DFT results

r²SCAN run on Bi at the Σ7 (321)[-111] symmetric tilt grain boundary in fcc Au, substituting for Au 3.7 Å from the boundary plane, one solute atom per 0.95 nm² (remark: this method missed its lab check) finished: segregation energy ΔE_seg from a bulk Au substitutional site (negative if bound) = -0.27 eV